At the DD-RSH-CAM level, the point defect Znᵢ in rhombohedral perovskite LaAlO₃ (remark: a lower state may be missing; this method missed its lab check on levels) shows a zero-phonon transition energy for hole capture by the q = +1 defect of 5.04 eV, a structural relaxation energy after a defect of charge +1 captures a hole of 0.93 eV, a mean energy of the phonons coupled to hole capture by a centre of charge +1 of 58 meV, a Huang–Rhys factor S (lower bound, hole capture, q = +1) of 15.9, a classical hole capture barrier (q = +1) of 4.57 eV and a free-to-bound emission peak (radiative hole capture, initial q = +1) of 4.12 eV.
According to DD-RSH-CAM, the point defect Zr_Zn in zinc-blende ZnS has a zero-phonon transition energy for hole capture by the q = +1 defect of 2.12 eV, a structural relaxation energy after a defect of charge +1 captures a hole of 0.40 eV, a mean energy of the phonons coupled to hole capture by a centre of charge +1 of 39 meV, a Huang–Rhys factor S (lower bound, hole capture, q = +1) of 10.4, a classical hole capture barrier (q = +1) of 1.81 eV and a free-to-bound emission peak (radiative hole capture, initial q = +1) of 1.71 eV.
According to DD-RSH-CAM, the point defect K_Ga in GaAl₇N₈ (space group Cm) (an ordered alloy) has a zero-phonon line (ZPL) for electron capture at q = -1 of 3.13 eV, a reorganisation energy λ for electron capture by a centre of charge -1 of 0.96 eV, a ⟨ħω⟩ (e⁻ capture, initial q = -1) of 74 meV, a Huang–Rhys factor (lower bound) for electron capture in the -1 charge state of 13.0, a classical electron capture barrier for charge state -1 of 1.24 eV and a luminescence band maximum for radiative capture of an electron by the defect with charge -1 of 2.18 eV.
At the DD-RSH-CAM level, the point defect Ta_Cd in Mg₃CdTe₄ (space group P-43m) (an ordered alloy) shows a zero-phonon transition energy for hole capture by the q = 0 defect of 2.41 eV, a structural relaxation energy after a defect of charge 0 captures a hole of 0.26 eV, a mean energy of the phonons coupled to hole capture by a centre of charge 0 of 27 meV, a Huang–Rhys factor S (lower bound, hole capture, q = 0) of 9.6, a classical hole capture barrier (q = 0) of 4.51 eV and a free-to-bound emission peak (radiative hole capture, initial q = 0) of 2.15 eV.
At the r²SCAN with HSE06 band edges level, Pb on B's site in Al7BN8 (space group Cm) (an ordered alloy) (remark: a charge may not be stable; this method missed its lab check on levels) shows a zero-phonon transition energy for hole capture by the q = 0 defect of 2.78 eV, a structural relaxation energy after a defect of charge 0 captures a hole of 0.77 eV, a mean energy of the phonons coupled to hole capture by a centre of charge 0 of 74 meV, a Huang–Rhys factor S (lower bound, hole capture, q = 0) of 10.3, a classical hole capture barrier (q = 0) of 1.32 eV and a FWHM at 300 K of the luminescence from hole capture by a centre of charge 0 of 0.59 eV.
At the HSE06 hybrid DFT level, the point defect Mo_Mg in MgZnSe₂ (space group P-4m2) (an ordered alloy) shows a zero-phonon transition energy for hole capture by the q = 0 defect of 1.77 eV, a structural relaxation energy after a defect of charge 0 captures a hole of 0.41 eV, a mean energy of the phonons coupled to hole capture by a centre of charge 0 of 24 meV, a Huang–Rhys factor S (lower bound, hole capture, q = 0) of 17.0, a classical hole capture barrier (q = 0) of 1.15 eV and a free-to-bound emission peak (radiative hole capture, initial q = 0) of 1.37 eV.
At the r²SCAN with HSE06 band edges level, Pb on Li's site in ferroelectric LiTaO3 (space group R3c) shows a zero-phonon line (ZPL) for electron capture at q = +3 of 2.73 eV, a reorganisation energy λ for electron capture by a centre of charge +3 of 1.30 eV, a ⟨ħω⟩ (e⁻ capture, initial q = +3) of 65 meV, a Huang–Rhys factor (lower bound) for electron capture in the +3 charge state of 19.9, a classical electron capture barrier for charge state +3 of 0.39 eV and an emission linewidth at 300 K for electron capture by the +3 charge state of 0.74 eV.
According to HSE06 hybrid DFT, the point defect Pd_Al in AlSb has a zero-phonon transition energy for hole capture by the q = -2 defect of 1.09 eV, a structural relaxation energy after a defect of charge -2 captures a hole of 0.12 eV, a mean energy of the phonons coupled to hole capture by a centre of charge -2 of 27 meV, a Huang–Rhys factor S (lower bound, hole capture, q = -2) of 4.6, a classical hole capture barrier (q = -2) of 1.89 eV and a free-to-bound emission peak (radiative hole capture, initial q = -2) of 0.97 eV.
According to DD-RSH-CAM, a vanadium-on-Sc substitution in ScAl₇N₈ (space group Cm) (an ordered alloy) (remark: this method missed its lab check on levels) has a zero-phonon line (ZPL) for electron capture at q = +1 of 3.38 eV, a reorganisation energy λ for electron capture by a centre of charge +1 of 0.91 eV, a ⟨ħω⟩ (e⁻ capture, initial q = +1) of 97 meV, a Huang–Rhys factor (lower bound) for electron capture in the +1 charge state of 9.3, a classical electron capture barrier for charge state +1 of 1.69 eV and a luminescence band maximum for radiative capture of an electron by the defect with charge +1 of 2.48 eV.
According to HSE06 hybrid DFT, the point defect Crᵢ in clausthalite (PbSe) (remark: a lower state may be missing; a charge may not be stable; this method missed its lab check on levels) has a zero-phonon line (ZPL) for electron capture at q = +2 of 0.51 eV, a reorganisation energy λ for electron capture by a centre of charge +2 of 0.29 eV, a ⟨ħω⟩ (e⁻ capture, initial q = +2) of 16 meV, a Huang–Rhys factor (lower bound) for electron capture in the +2 charge state of 18.2 and a classical electron capture barrier for charge state +2 of 0.04 eV.
According to DD-RSH-CAM, the point defect Ru_Al in Ga₃AlP₄ (space group P-43m) (an ordered alloy) has a zero-phonon line (ZPL) for electron capture at q = +1 of 1.29 eV, a reorganisation energy λ for electron capture by a centre of charge +1 of 0.23 eV, a ⟨ħω⟩ (e⁻ capture, initial q = +1) of 32 meV, a Huang–Rhys factor (lower bound) for electron capture in the +1 charge state of 7.3, a classical electron capture barrier for charge state +1 of 1.18 eV and a luminescence band maximum for radiative capture of an electron by the defect with charge +1 of 1.05 eV.
According to HSE06 hybrid DFT, the point defect Ni_Zn in inverse spinel Zn₂SnO₄ (space group P4₁22) (on the 4a site with 6 O neighbours at a mean 2.13 Å) (remark: this method missed its lab check on levels) has a zero-phonon line (ZPL) for electron capture at q = +1 of 2.34 eV, a reorganisation energy λ for electron capture by a centre of charge +1 of 1.24 eV, a ⟨ħω⟩ (e⁻ capture, initial q = +1) of 68 meV, a Huang–Rhys factor (lower bound) for electron capture in the +1 charge state of 18.3, a classical electron capture barrier for charge state +1 of 0.24 eV and a luminescence band maximum for radiative capture of an electron by the defect with charge +1 of 1.09 eV.
According to HSE06 hybrid DFT, W on Si's site in HfSiO4 (space group I41/amd) has a zero-phonon line (ZPL) for electron capture at q = +2 of 3.82 eV, a reorganisation energy λ for electron capture by a centre of charge +2 of 1.36 eV, a ⟨ħω⟩ (e⁻ capture, initial q = +2) of 89 meV, a Huang–Rhys factor (lower bound) for electron capture in the +2 charge state of 15.3, a classical electron capture barrier for charge state +2 of 1.12 eV and a luminescence band maximum for radiative capture of an electron by the defect with charge +2 of 2.46 eV.
At the DD-RSH-CAM level, the point defect Pt_Al in InAl₃P₄ (space group P-43m) (an ordered alloy) shows a zero-phonon transition energy for hole capture by the q = -1 defect of 1.32 eV, a structural relaxation energy after a defect of charge -1 captures a hole of 0.23 eV, a mean energy of the phonons coupled to hole capture by a centre of charge -1 of 33 meV, a Huang–Rhys factor S (lower bound, hole capture, q = -1) of 7.0, a classical hole capture barrier (q = -1) of 1.32 eV and a free-to-bound emission peak (radiative hole capture, initial q = -1) of 1.10 eV.
At the r²SCAN with HSE06 band edges level, the point defect Siᵢ in InAl₃As₄ (space group P-43m) (an ordered alloy) (remark: a lower state may be missing) shows a zero-phonon transition energy for hole capture by the q = +1 defect of 1.11 eV, a structural relaxation energy after a defect of charge +1 captures a hole of 0.33 eV, a mean energy of the phonons coupled to hole capture by a centre of charge +1 of 27 meV, a Huang–Rhys factor S (lower bound, hole capture, q = +1) of 12.1, a classical hole capture barrier (q = +1) of 0.46 eV and a FWHM at 300 K of the luminescence from hole capture by a centre of charge +1 of 0.32 eV.
According to r²SCAN with HSE06 band edges, As on Zn's site in MgZn7Se8 (space group F-43m) (an ordered alloy, on the 4b site with 4 Se neighbours at a mean 2.47 Å) has a zero-phonon transition energy for hole capture by the q = 0 defect of 1.74 eV, a structural relaxation energy after a defect of charge 0 captures a hole of 0.76 eV, a mean energy of the phonons coupled to hole capture by a centre of charge 0 of 12 meV, a Huang–Rhys factor S (lower bound, hole capture, q = 0) of 61.4, a classical hole capture barrier (q = 0) of 0.32 eV and a FWHM at 300 K of the luminescence from hole capture by a centre of charge 0 of 0.47 eV.